Calculated properties

Compound; Space group; System; Theory; Result
(GdxLa1−x)2Sn2O7 (x = 0.375); Fd-3m; randomly mixed alloy; r²SCAN; average magnitude of the local Gd spin moment (atomic spheres) 6.84 Bohr magnetons
ScMn0.222Ag0.778Ge; P-62m; random alloy; r²SCAN; average magnitude of the local Mn spin moment (atomic spheres) 3.68 Bohr magnetons
CuW0.75Mo0.25O4; P-1; random alloy; r²SCAN; "average magnitude of the local Cu spin moment (atomic spheres) 0.67 Bohr magnetons; average magnitude of the local O spin moment (atomic spheres) 0.05 Bohr magnetons"
ZrxCr1−xO2 (x = 0.625); P2_1/c; randomly mixed alloy; r²SCAN; average magnitude of the local Cr spin moment (atomic spheres) 1.71 Bohr magnetons
HgxPd1−xSe (x = 0.867); F-43m; randomly mixed alloy; r2SCAN+rVV10; average magnitude of the local Pd spin moment (atomic spheres) 0.17 Bohr magnetons
GdxY1−xVO4 (x = 0.875); I4_1/amd; randomly mixed alloy; r²SCAN; average magnitude of the local Gd spin moment (atomic spheres) 6.88 Bohr magnetons
TixMn1−xB2 (x = 0.25); P6/mmm; randomly mixed alloy; r²SCAN; "average magnitude of the local Mn spin moment (atomic spheres) 2.92 Bohr magnetons; average magnitude of the local Ti spin moment (atomic spheres) 0.08 Bohr magnetons"
Ru0.5Mn0.5Si; P213; random alloy; r²SCAN; "average magnitude of the local Ru spin moment (atomic spheres) 0.17 Bohr magnetons; average magnitude of the local Mn spin moment (atomic spheres) 2.72 Bohr magnetons; average magnitude of the local Si spin moment (atomic spheres) 0.07 Bohr magnetons"